## orthorhombic Mg3RuPd2In2Ge (Amm2, No. 38)
rSCAN results
remark: doubtful: it includes the strain energy of another functional's geometry
formation energy referenced to the P-62m phases of Mg3RuPd2Ge3 and Mg3RuPd2In3: -12.34 meV/atom